Ti$_6$N (space group P$\bar{3}$1m), under biaxial strain of +1.5% in the (0001) plane
functional: HSE06
DOS near E$_F$ (about ±0.2 eV): 0.444 states/eV per atom
energy relative to the unstrained structure: 6.768 meV per atom
mean in-plane stress σ$_∥$ (positive = tensile): 4.651 GPa

Sr2CoAuP2 (space group P-6m2)
functional: r2SCAN
DOS near E$_F$ (about ±0.2 eV): 0.545 states/eV per atom

Ba$_3$InO (space group Pm$\bar{3}$m)
functional: HSE06
DOS near E$_F$ (about ±0.2 eV): 0.894 states/eV per atom

CaCu$_2$GaSi (space group I4mm)
functional: AM05
DOS near E$_F$ (about ±0.2 eV): 0.401 states/eV per atom

SrRhGa$_6$ (space group P4/mmm)
functional: vdW-DF-cx
DOS near E$_F$ (about ±0.2 eV): 0.325 states/eV per atom

AgCuAl6 (space group Cmmm)
functional: TASK
DOS near E$_F$ (about ±0.2 eV): 0.266 states/eV per atom

ZrNb2W3 (space group P4/mmm)
functional: HISS
DOS near E$_F$ (about ±0.2 eV): 0.807 states/eV per atom
Hill-averaged shear modulus G$_H$: 44.41 GPa
VRH Young's modulus: 124.9 GPa
elastic modulus C$_{11}$: 316.6 GPa
elastic modulus C$_{12}$: 174.9 GPa
elastic modulus C$_{13}$: 169.6 GPa

IrNiGeSi (space group Pmc2$_1$)
functional: r2SCAN
DOS near E$_F$ (about ±0.2 eV): 0.317 states/eV per atom

W$_3$MoAl$_2$C$_2$ (space group P3m1)
functional: r2SCAN
DOS near E$_F$ (about ±0.2 eV): 0.542 states/eV per atom

Ni3In2Au (space group P6/mmm)
functional: SG4
DOS near E$_F$ (about ±0.2 eV): 0.804 states/eV per atom

Zr$_2$TiNi (space group P4/mmm)
functional: WC+SOC
DOS near E$_F$ (about ±0.2 eV): 1.052 states/eV per atom
mean magnitude of the group velocity on the Fermi surface: 2.707 10⁵ m/s

Ni2AuAg3 (space group P4/mmm)
functional: r2SCAN
DOS near E$_F$ (about ±0.2 eV): 0.838 states/eV per atom
spin polarization near the Fermi level: -61.18 %
highest spin moment of any atom: 0.387 μB

BaSr$_2$Mg (space group P4/mmm), in the BaSr$_2$Zn lattice
functional: BLYP
DOS near E$_F$ (about ±0.2 eV): 1.317 states/eV per atom
mean magnitude of the group velocity on the Fermi surface: 2.642 10⁵ m/s

CoTeI (space group Pmmn), at 3 GPa
functional: r2SCAN+rVV10
DOS near E$_F$ (about ±0.2 eV): 0.382 states/eV per atom

Ca$_2$Al$_3$ (space group Fdd2)
functional: optB88-vdW
DOS near E$_F$ (about ±0.2 eV): 0.478 states/eV per atom

MoAs2 (space group C2/m), started as C2
functional: HSE06
DOS near E$_F$ (about ±0.2 eV): 0.207 states/eV per atom

LaPtGe$_3$ (space group I4mm), uniaxial [001] strain of +3%
functional: r2SCAN
DOS near E$_F$ (about ±0.2 eV): 0.244 states/eV per atom
energy relative to the unstrained structure: 6.452 meV per atom
σ$_{uniaxial}$ (tensile > 0): 3.280 GPa

TiMoC (space group R-3m)
functional: SG4
DOS near E$_F$ (about ±0.2 eV): 0.841 states/eV per atom

MgTaPd6 (space group P4/mmm)
functional: r2SCAN
DOS near E$_F$ (about ±0.2 eV): 0.409 states/eV per atom

NbVW2 (space group Cmmm)
functional: BEEF-vdW
DOS near E$_F$ (about ±0.2 eV): 0.785 states/eV per atom
mean magnitude of the group velocity on the Fermi surface: 4.956 10⁵ m/s

Ba$_2$Cd$_2$Au$_4$ZnCu (space group C222)
functional: HISS
remark: doubtful
DOS near E$_F$ (about ±0.2 eV): 0.323 states/eV per atom

beta-MoGe$_2$ (space group I4/mmm), uniaxial [100] strain of -2.4%
functional: MS-PBEl
DOS near E$_F$ (about ±0.2 eV): 0.213 states/eV per atom
mean magnitude of the group velocity on the Fermi surface: 4.078 10⁵ m/s
energy relative to the unstrained structure: 7.929 meV per atom
σ$_{uniaxial}$ (tensile > 0): -6.836 GPa

YPt$_6$Sb (space group P4/mmm)
functional: WC
DOS near E$_F$ (about ±0.2 eV): 0.436 states/eV per atom

CoSnSi (space group P2$_1$/m)
functional: HISS
DOS near E$_F$ (about ±0.2 eV): 0.225 states/eV per atom